Simulation summary

HSE06 gives Na₃Li₃CoBr₈ in R3̄m, no. 166 a theoretical direct gap Eg^dir of 3.90 eV.